Task: estimate the r2SCAN result for Ce (Cmcm, #63).
Answer: μ0M 0.063 T and spin polarization ratio at the Fermi level 11 %

Task: estimate the r2SCAN result for the sodium strontium boride NaSrB12 (Fm-3m, #225).
Answer: shortest B–B distance 1.67 Å, nearest-neighbour bond length d(Na–B) 3.06 Å and nearest-neighbour bond length d(Sr–B) 3.06 Å

Task: estimate the r²SCAN+SOC result for FeC6O4Cl2·3H2O (C2/c).
Answer: Fe orbital moment for magnetization along [1 0 0.22] 0.044 μB and Fe orbital moment for magnetization along the b axis 0.038 μB

Q: What does r2SCAN give for the yttrium iridium boride YIrB4 (Cmmm, #65)?
A: The position of the reflectivity dip is 630 nm and the dip reflectance is 32 %.

Task: estimate the r2SCAN result for the Ba-In-Sn compound Ba5In2Sn (I4/mcm, #140).
Answer: average net Bader charge per Ba atom 1.06 e, average net Bader charge per In atom -1.49 e and average net Bader charge per Sn atom -2.31 e

Q: What does r²SCAN+U+rVV10 give for the potassium vanadium iodide K2VI5 (C2, #5)?
A: The m*_DOS (electrons) is 7.7 m0, the effective DOS Nc (T = 300 K) is 5.3e+20 cm⁻³, the energy difference from the first conduction band to the next with the same spin is 0.03 eV, the effective mass of a hole (m*h) is 7.6 m0, the mdh* is 11 m0 and the VB effective density of states at 300 K is 9.2e+20 cm⁻³.

Q: What does r2SCAN give for the Pd-Zn-Al compound Pd5Zn2Al (Pbam, #55)?
A: The EFG tensor eigenvalue Vzz for Zn is 1.43 ×10²¹ V/m², the Zn-site field-gradient asymmetry parameter is 0.50, the Zn NQCC (absolute value) is 4.22 MHz, the highest Zn NQR frequency is 1.21 MHz, the EFG tensor eigenvalue Vzz for Al is 1.46 ×10²¹ V/m² and the Al-site field-gradient asymmetry parameter is 0.65.

Q: What does r2SCAN give for the V-Fe-Rh compound VFeRh2 (I4/mmm, #139)?
A: The plasma frequency is 4.80 eV, the vF,rms is 3.76 ×10⁵ m/s, the ρ0λ product is 8.61 ×10⁻¹⁶ Ω m², the lowest plasma frequency ωp is 4.73 eV, the largest principal value of ωp is 4.93 eV and the resistivity–mean free path product along the best axis is 8.21 ×10⁻¹⁶ Ω m².

Task: estimate the r2SCAN result for the zirconium iron phosphide ZrFe2P2 (P-3m1, #164).
Answer: plasma frequency 2.60 eV, vF,rms 2.47 ×10⁵ m/s, ρ0λ product 19.1 ×10⁻¹⁶ Ω m², lowest plasma frequency ωp 2.53 eV, largest principal value of ωp 2.72 eV and resistivity–mean free path product along the best axis 17.7 ×10⁻¹⁶ Ω m²

Task: estimate the r²SCAN+U result for the magnesium cobalt oxide Mg3CoO4 (Cmmm, #65).
Answer: B/G ratio 1.46, compressional wave velocity 8.75 km/s, sound velocity vT (shear mode) 5.23 km/s, average sound speed v_avg 5.79 km/s, Debye temperature TD 817 K and minimum lattice thermal conductivity 2.4 W/(m·K)

Task: estimate the r2SCAN result for MnRu4Ga3 (I4/mmm).
Answer: bulk modulus K 225 GPa

Q: What does r²SCAN+rVV10 give for C11H8N2S (P21)?
A: The energy offset between the first and second valence bands is 0.02 eV.

Task: estimate the r2SCAN result for the yttrium indium silicide Y2In3Si2 (C2/m, #12).
Answer: imaginary part of the dielectric constant due to interband transitions at 0.5 eV 48, imaginary part of the dielectric constant due to interband transitions at 0.75 eV 46, imaginary part of the dielectric constant due to interband transitions at 1 eV 45, imaginary part of the dielectric constant due to interband transitions at 1.25 eV 38, imaginary part of the dielectric constant due to interband transitions at 1.5 eV 35 and imaginary part of the dielectric constant due to interband transitions at 2 eV 28

Q: What does r2SCAN give for the Y-Pd-Ga compound Y5Pd4Ga (P4/mmm, #123)?
A: The worst-axis ρ0λ is 18.7 ×10⁻¹⁶ Ω m².

Q: What does r²SCAN+SOC give for β-TaON (P21/c, #14)?
A: The SOC-induced valence-band spin splitting is 0.00 meV, the spin-splitting parameter α of the valence band is 0.00 eV Å, the conduction-band spin splitting is 0.00 meV and the linear spin-splitting coefficient of the conduction band is 0.00 eV Å.

Task: estimate the r2SCAN result for the zirconium nitride Zr4N (Cmce, #64).
Answer: cell volume per atom 19.5 Å3/atom

Task: estimate the r²SCAN shifted to the HSE06 gap result for La2HfN2S2 (I4/mmm, #139).
Answer: no(589 nm) 2.92 and refractive index at 589 nm for light polarized along c 2.98

Task: estimate the r2SCAN result for the La-Rh compound LaRh (P63/mmc, #194).
Answer: imaginary part of the dielectric constant due to interband transitions at 3 eV 19 and imaginary part of the dielectric constant due to interband transitions at 5 eV 8.0

Q: What does r²SCAN+rVV10 shifted to the HSE06 gap give for the francium promethium silver bromide Fr2PmAgBr6 (Fm-3m, #225)?
A: The lowest photon energy with direct absorption coefficient α_dir ≥ 10 μm⁻¹ is 4.95 eV, the absorption coefficient at 589 nm from direct transitions is 0.00 per μm and the maximum theoretical PV efficiency for a 0.5-micrometer-thick absorber (direct absorption only) is 0.0 %.

Q: What does r²SCAN+U give for the francium iron fluoride FrFeF6 (R-3m, #166)?
A: The cell volume per atom is 18.1 Å3/atom.

Q: What does r²SCAN+rVV10 give for C7H5Br2NS (P21/c, #14)?
A: The cell volume per atom is 13.6 Å3/atom.

Task: estimate the r²SCAN+rVV10 result for C16H13NO2 (P-1, #2).
Answer: average net Bader charge per C atom 0.15 e, average net Bader charge per H atom 0.10 e, average net Bader charge per O atom -1.21 e and average net Bader charge per N atom -1.27 e

Q: What does r2SCAN give for 99Ru Mössbauer spectroscopy of lutetium ruthenium boride LuRuB4 (Pbam, #55)?
A: The Ru Mössbauer isomer shift with respect to ruthenium metal is -0.23 mm/s, the eQV_zz(Ru) is 0.38 mm/s, the EFG tensor eigenvalue Vzz for Ru is 4.95 ×10²¹ V/m² and the Ru-site field-gradient asymmetry parameter is 0.55.

Task: estimate the r2SCAN result for the zirconium sulfide Zr2S3 (P21/m, #11).
Answer: elastic tensor component C44 54.8 GPa, elastic tensor component C55 41.0 GPa, elastic tensor component C66 34.1 GPa, elastic tensor component C15 0.6 GPa, elastic tensor component C25 11.5 GPa and elastic tensor component C35 28.1 GPa